Calculated properties

hydroxylated (1̄11) face of monoclinic-phase HfO₂ bearing 2.3 terminal and 2.3 bridging OH groups per square nanometer, C atom (in C12H29N3Ta; bonded to 3 H and C; one of 7 alike) of the adsorbed product of the step O-H* + Ta(NtBu)(NEt2)3 → O-Ta(NtBu)(NEt2)2* + HNEt2, 0.76 nm⁻² coverage
functional: HSE06 ΔSCF on r2SCAN+rVV10 geometries
remark: not checked against measurements; the product may have lower forms
core-level C 1s binding-energy shift (relative to C bonded to 3 H and C in gaseous Ta(NtBu)(NEt2)3, C-C 1.53 Å): 0.23 eV

α-cristobalite SiO₂(101) with 4.9 Q³ silanols/nm², O atom (bonded to C and Ga; accepting 2 H bonds from O) of intact adsorbed GaMe2(OiPr), 0.61 nm⁻² coverage
functional: r2SCAN ΔSCF on r2SCAN+rVV10 geometries
remark: not checked against measurements
core-level O 1s binding-energy shift (relative to O bonded to C and Ga in gaseous GaMe2(OiPr)): 0.37 eV
initial-state part of the O 1s shift (relative to O bonded to C and Ga in gaseous GaMe2(OiPr)): 1.09 eV
final-state (screening) part of the O 1s shift (relative to O bonded to C and Ga in gaseous GaMe2(OiPr)): -0.72 eV

c-Si, scandium on a lattice site, defect charge +1, Sc relaxes away from the ideal site
functional: r2SCAN + T-matrix
remark: not checked against measurements; rough, as its electronic state depends on the k-points; rough, as an atom is too loosely held to be harmonic; sensitive to a small gap between the defect's levels
ν_res, lowest resonant scattering frequency of phonons, sharp or broad, from phase shifts: 1.7 THz